- Ag3AuZn (P1): PBEsol DOS near EF (about ±0.4 eV) 0.263 states/eV per atom, E − E(Cm order, 100% unlike pairs) 13.02 meV/atom
- ordered ZrNiSi0.75Ge0.25 (Pm): PET-OMat-S (machine-learned potential) (remark: without LO-TO splitting) highest optical phonon frequency at Γ 388 cm^-1
- ordered SnS0.8Se0.2 (I4/m): PET-OMat-S (machine-learned potential) lowest zone-center optical phonon frequency (negative if imaginary) -56.96 cm^-1
- CdPb3Sn2Te6 (C2/m): r²SCAN average nearest-neighbor distance at the 6-coordinate Cd site 3.101 angstrom
- C4HfTaW2 (C2/m), +1.6% biaxial strain parallel to (001), zero out-of-plane strain: PBEsol DOS near EF (about ±0.2 eV) 0.245 states/eV per atom, E_strain 13.62 meV/atom, ⟨σ∥⟩ (tension positive) 12.73 GPa
- AlGa2In3P3Sb3 (P31m), ordered P31m structure with 67% unlike-atom pairs: HSE06 theoretical Eg 0.6 eV
- C5FeSe5 (C2/c), biaxially strained by -1% in the (100) plane: r²SCAN+rVV10 V/N 24 Å^3/atom
- ZrNb2SiC4 (P3m1): MACE-MPA-0 (machine-learned potential) isotropic shear modulus μ (Hill approximation) 39.95 GPa, Young's modulus (Voigt–Reuss–Hill average) 110.6 GPa, C11 216.5 GPa, C12 120.6 GPa, C13 138.8 GPa, C33 209.1 GPa
- GaOSc3 (Pm-3m): RPA@r²SCAN ΔEf -1.6 eV/atom
- AlIn6Sb7 (R3m): r²SCAN a 4.600 angstrom, unit-cell parameter c 78.80 angstrom, density 5.409 g/cm³, average distance from each atom to its closest neighbor 2.800 angstrom, min. In–1NN distance 2.825 angstrom, d_max from In to its first coordination shell 2.848 angstrom
- Ba2O6RuZn (Fm-3m): WC (remark: not the ground state) total magnetic moment per atom 0.2 μ_B/atom
- Mg2S4Si (P-3m1), [11-20] axis strained uniaxially by +2%: r²SCAN CBM effective mass 0.34 m₀